Calculated properties

[r2SCAN meta-GGA] Mo₃O₉·H₂O in P1: net magnetization = 0.00 Bohr magnetons per atom
[r2SCAN meta-GGA] NaGe in Cmcm: net magnetization = 0.00 Bohr magnetons per atom
[r2SCAN+rVV10] Ge₃Se₂Br₂ in Pc: net magnetization = 0.00 Bohr magnetons per atom
[r2SCAN meta-GGA] YAs₂P₃ in P1̄: net magnetization = 0.00 Bohr magnetons per atom
[r2SCAN meta-GGA] ScP₃O₈F₂ in P1: net magnetization = 0.00 Bohr magnetons per atom
[r2SCAN meta-GGA] Sr(N₃)₂ in I4/mcm: net magnetization = 0.00 Bohr magnetons per atom
[r2SCAN meta-GGA] Li₂PtGa in F4̄3m: net magnetization = 0.00 Bohr magnetons per atom
[r2SCAN+rVV10] MoO₂Br₂ in Cc: net magnetization = 0.00 Bohr magnetons per atom
[r2SCAN+rVV10] SrGa₂Ge₂ in I4/mmm: net magnetization = 0.00 Bohr magnetons per atom
[r2SCAN meta-GGA] V₃BC₂ in P3̄m1: net magnetization = 0.00 Bohr magnetons per atom
[rev-vdW-DF2] KNaH2 in Fd-3m: net magnetization = 0.00 Bohr magnetons per atom
[r2SCAN meta-GGA] Ir₂Se₃ in R3̄c: net magnetization = 0.00 Bohr magnetons per atom
[r2SCAN+rVV10] ZrGeTe3Se in Pnma: net magnetization = 0.00 Bohr magnetons per atom
[r2SCAN meta-GGA] Li2BiInS4 in P2/c: net magnetization = 0.00 Bohr magnetons per atom
[r2SCAN+rVV10] OsPb2H6 in Fm-3m: net magnetization = 0.00 Bohr magnetons per atom
[r2SCAN meta-GGA] KBa4Zn2Al3Bi in P-6m2: net magnetization = 0.00 Bohr magnetons per atom
[r2SCAN meta-GGA] LiF in Cmc2₁: net magnetization = 0.00 Bohr magnetons per atom
[r2SCAN meta-GGA] ScPtSn in Pnma: net magnetization = 0.00 Bohr magnetons per atom
[r2SCAN+rVV10] La₃MgS₄ in Pm3̄m: net magnetization = 0.00 Bohr magnetons per atom
[r2SCAN meta-GGA] KLiZnS₂ in I4̄m2: net magnetization = 0.00 Bohr magnetons per atom
[rev-vdW-DF2] LiB₃N₃I in P3: net magnetization = 0.00 Bohr magnetons per atom
[r2SCAN+rVV10] CsBaAs in P4/nmm: net magnetization = 0.00 Bohr magnetons per atom
[r2SCAN meta-GGA] Mg₂Rh₄TlPb in P4/mmm: net magnetization = 0.00 Bohr magnetons per atom
[r2SCAN+rVV10] ZnP₅S₃ in P1̄: net magnetization = 0.00 Bohr magnetons per atom
[r2SCAN meta-GGA] La₂BePdO₆ in R3̄: net magnetization = 0.00 Bohr magnetons per atom
[r2SCAN meta-GGA] Th2TiIr3Al8 in Cmcm (remark: the magnetic order is undecided): net magnetization = 0.08 Bohr magnetons per atom
[r2SCAN+rVV10] ordered KBa₀.₅Sr₀.₅As in R3m: net magnetization = 0.00 Bohr magnetons per atom
[vdW-DF-cx] GaSi₆SCl in P3m1: net magnetization = 0.00 Bohr magnetons per atom
[r2SCAN meta-GGA] KGeSiH in P6₃mc: net magnetization = 0.00 Bohr magnetons per atom
[r2SCAN meta-GGA] YPd₂BeSi in I4mm: net magnetization = 0.00 Bohr magnetons per atom
[r2SCAN+rVV10] ordered Cs₀.₄K₁.₆UO₄ in I4/mmm: net magnetization = 0.00 Bohr magnetons per atom
[DFT (PBE)] Li₂CuSiP in R3m: net magnetization = 0.00 Bohr magnetons per atom